Computed values

Calculations on Al2O3 in C2/m with GW (G0W0@r²SCAN) yield a theoretical band gap of 8.19 eV. In the lab, Al2O3 (C2/m) shows a band gap of 7.4 eV (θ). With r²SCAN, we obtain for Sr2ZrNbO6 in P4/mmm a theoretical band gap of 0.00 eV. With HSE06, we obtain for CuSnH2F8 in P-1 a theoretical band gap of 5.12 eV. Calculations on C3H10CdCl3N in Pnma with r²SCAN+rVV10 yield a theoretical band gap of 4.94 eV. Calculations on RbTlPaBr6 in P-31c with HSE06 yield a theoretical band gap of 3.28 eV. With HSE06, we obtain for K2Rh2GeO6 in C2/m a theoretical band gap of 3.88 eV. With HSE06, we obtain for Ag2VF6 in P42/mnm a theoretical band gap of 2.88 eV. With r²SCAN+U+rVV10, we obtain for MgMn5Br12 in C2/m a theoretical band gap of 3.50 eV. With r²SCAN+rVV10, we obtain for Rb3K3Te4S2 in P-62m a theoretical band gap of 0.66 eV. Calculations on Ta2Pd in Fmmm with r²SCAN yield a theoretical band gap of 0.00 eV. Calculations on In3SbS6 in P21/m with HSE06 yield a theoretical band gap of 2.28 eV. With HSE06, we obtain for K2Cu(CO3)2 in Fdd2 a theoretical band gap of 3.89 eV. With r²SCAN, we obtain for Ba2VO2F5 in P-1 a theoretical band gap of 3.71 eV. Calculations on Sr2CaIn2Sb4 in C2/m with HSE06 yield a theoretical band gap of 0.00 eV. Calculations on SmAuAs2 in Cmce with HSE06 (remark: 4f levels left out) yield a theoretical band gap of 0.00 eV. With r²SCAN+U, we obtain for TlFe(AsO4)2 in I-4m2 a theoretical band gap of 2.41 eV.